Benchmark for Sr3Fe2O6 (I4/mmm)

Formation energy
- expt.: -684.6 kcal/mol, or -2.699 eV/atom (formation enthalpy, 298 K)
- calculated, DFT-LDA: -2.505 eV/atom